DFT results

rhombohedral Al2As8Ga5In (R3m) by PBEsol -> formation energy -0.32 eV per atom